[ωB97M-V without VV10//ωB97X-D3(BJ)] gaseous CH2CN, name: cyanomethyl radical (remark: not checked against measurements): electronic contribution to the mean static polarizability = 4.53 Å^3
[ωB97M-V without VV10//ωB97X-D3(BJ)] gaseous Lu(OH)3, name: trihydroxolutetium (remark: not checked against measurements): electronic contribution to the mean static polarizability = 7.02 Å^3
[ωB97M-V without VV10//ωB97X-D3(BJ)] gaseous HOCl, name: hypochlorous acid (remark: not checked against measurements): electronic contribution to the mean static polarizability = 3.37 Å^3
[ωB97M-V without VV10//ωB97X-D3(BJ)] gaseous Si(OH)2(OEt), name: ethoxodihydroxosilicon (remark: not checked against measurements): electronic contribution to the mean static polarizability = 10.2 Å^3